Calculated properties

cubic ZnMn2Se4 (Fd-3m, cubic) was studied in r²SCAN, where its average DOS within approximately ±0.4 eV of the Fermi level equals 0.344 states/eV per atom, its spin polarization around the Fermi energy equals 98.78 % and its maximum local spin moment equals 3.917 Bohr magnetons.
Within MACE-MPA-0 (machine-learned potential), GaAlNAs (R3m) is found to have a formation enthalpy of -0.34 eV/atom.
Within SCAN, monoclinic ordered Hg0.5Zn0.5S (Cm, monoclinic) (ε_[010] = +1.5%, uniaxial) is found to have an electron band mass of 0.10 m_0.
Within mBJ, Y3InAlN5 (Cm) is found to have a calculated energy gap of 2.17 eV.